Computed values

Crystal & Symmetry & Case & observed & Functional & Remark & Bulk modulus B$_{0}$ [GPa] \\
\hline
Zn4S3Te & P3m1 & - & - & Stillinger-Weber (force field) & - & 107 \\
monoclinic Ni$_{3}$Pd$_{2}$CoFe$_{2}$ & C2/m & - & - & SevenNet-0 (machine-learned potential) & - & 120 \\
cubic Co & Fm-3m & - & bulk modulus = 187 GPa (fcc) & DFT (PBE) & - & 215 \\
trigonal Ca$_{2}$SrF$_{6}$ & P-3m1 & - & - & SevenNet-l3i5 (machine-learned potential) & - & 76 \\
Hg3PbTe4 & Cm & - & - & MACE-MPA-0 (machine-learned potential) & - & 15 \\
tetragonal Cs$_{2}$FCl & P4/mbm & - & - & vdW-DF-C09 & - & 24 \\
Al2Se2Te & R-3m & - & - & PBE+D3 & - & 38 \\
monoclinic Al$_{4}$Mg$_{3}$ & C2/m & - & - & PET-MAD-S 1.6 (machine-learned potential) & - & 55 \\
tetragonal CuRuPtMo$_{9}$ & P4mm & - & - & MACE-MPA-0 (machine-learned potential) & - & 230 \\
rhombohedral RbGeI3 & R3m & - & - & DFT (PBEsol) & - & 16 \\
Te-I & - & - & bulk modulus = 22 GPa (trigonal) & SevenNet-0 (machine-learned potential) & doubtful: it relaxed to a cell whose proportions differ from the given one's by over 8% & 3 \\
rhombohedral VIr$_{3}$O$_{6}$ & R3 & - & - & CHGNet 0.3.0 (machine-learned potential) & - & 183 \\
In2AlAs3 & P3m1 & on the lattice of In2AlSb3 & - & DFT (PBEsol) & - & 18 \\
CuAu-ordered GaAlAs2 & P-4m2 & - & - & DFT (PBEsol) & - & 71 \\
N-phase NbNaO$_{3}$ & - & - & NbNaO3 (Pbcm): bulk modulus = 157.5 GPa (298 K) & PBE+D3(BJ)-ATM & - & 113 \\
Sc3AlN4 & R-3m & - & - & DFT (r2SCAN) & - & 224 \\